First-principles data

## Cu2CdSiSe3S (Cm)
r2SCAN meta-GGA results
strongest IR peak position: 461 cm⁻¹
intensity of the strongest IR band: 505 km/mol
sum of infrared (IR) band intensities: 1743 km/mol
wavenumber of the highest-lying longitudinal polar phonon: 481 cm⁻¹

## BiGa2OF7 (Imm2)
r2SCAN meta-GGA results
strongest IR peak position: 451 cm⁻¹
intensity of the strongest IR band: 939 km/mol
sum of infrared (IR) band intensities: 4190 km/mol
wavenumber of the highest-lying longitudinal polar phonon: 717 cm⁻¹